According to r²SCAN, Hf4In3V (#123) has a net magnetic moment μ of 0.00 μB/atom.
According to r²SCAN, V (#223) has a net magnetic moment μ of 0.00 μB/atom.